Calculated properties

At the rev-vdW-DF2 with HSE06 band edges level, Na on Ta's site in B-Ta2O5 in C2/c (with the pure elements as reservoirs) (remark: not checked against measurements) shows a formation energy ΔE_f with the Fermi level at the center of the bandgap of 8.55 eV and an energetically most favorable charge state, Fermi level halfway between VBM and CBM of -4 e.

At the r2SCAN+rVV10 level, the reaction Si-O + HCl → Si-Cl + H-O of one molecule with one Si-O bond in organosilicate glass (SiCOH) with CH3/Si = 2/3 (Si27C18O45H54 model) (attack at the Si of one SiO3C1 unit, 1.65 Å bond picked for low saddle-point energy, leaving O shared by 2 Si with a bridging angle of 127°) (remark: not checked against measurements; the glass is a bond-switching model) shows a reactant complex energy with respect to the isolated molecule and the empty glass of -0.24 eV.

According to DFT (r2SCAN), diffusion of interstitial fluorine in rutile germanium oxide (path: the lowest for long-range travel along one line, charge -1) (remark: a rival form or path lies close; not checked against measurements) has a migration energy E_m at ΔV/V_0 = -1.5% (hydrostatic) of 0.128 eV, a migration energy E_m at ΔV/V_0 = +1.5% (hydrostatic) of 0.063 eV, a migration barrier E_m (ε_biaxial = -2%, (001) plane) of 0.144 eV, an E_m under [100] uniaxial stress at -1% strain (most favourable orientation) of 0.078 eV and an E_m under [100] uniaxial stress at +1% strain (most favourable orientation) of 0.061 eV.

According to ωB97M-V//PBE0-D3(BJ), the gas-phase reaction Ru(EtCp)2 + NH3 → Ru(EtCp)(NH2) + EtCpH (remark: not checked against measurements) has a ΔH_298K for the reaction of 299.2 kJ mol⁻¹, a ΔG_rxn at 298 K and 1 bar of 280 kJ mol⁻¹, a ΔG_rxn at 500 K and 1 bar of 266 kJ mol⁻¹ and a ΔG_rxn at 700 K and 1 bar of 252 kJ mol⁻¹.

At the r2SCAN on r2SCAN+rVV10 geometries level, a Mo atom (in ClMoO2; bonded to 2 O and Cl, and to 2 O and N of the surface) of the adsorbed product of the step N-H* + MoO2Cl2 → N-MoO2Cl* + HCl on HfO2(001) (monoclinic, aminated, 3.8 bridging NH2 + 3.8 bridging OH per nm²) (at a coverage of 0.95/nm²) (remark: the surface is metastable, as it has a lower form; the product may have lower forms) shows a Bader atomic charge q(Mo) in the electronic ground state of 2.61 e.

According to DFT (r2SCAN), an Ag_Si center in beta-silicon nitride in P63/m, No. 176 (in the q = -3 charge state) (remark: such values missed their lab check; the frozen core may make Si's shifts 10 to 20% too large) has a Si 2p E_B(defective) − E_B(pristine) in the initial-state picture for an atom 3.3 Å from the defect centre of -2.07 eV.

According to CCSD(T)//ωB97X-D3(BJ), the gas-phase dissociative ionization e⁻ + TaOBr2 → TaOBr⁺ + Br + 2 e⁻ (remark: not checked against measurements) has a thermodynamic threshold energy at 0 K of 12.38 eV.

According to RPBE + dilute-defect thermodynamics with r2SCAN vibrations, a Si_i center in orthorhombic Rh2 Si1 in Pnma, No. 62 (silicon split-interstitial pair on the silicon sublattice, minimum-energy dumbbell found) (remark: not checked against measurements) has a log10 of the equilibrium defect site fraction (per lattice site) at 400 °C, on-stoichiometry of -25.7, a log₁₀ of the thermal-equilibrium defect concentration per lattice site at 400 °C for an 0.2 at.% Rh excess of -30.6 and a log₁₀ of the thermal-equilibrium defect concentration per lattice site at 400 °C for an 0.2 at.% Si excess of -16.4.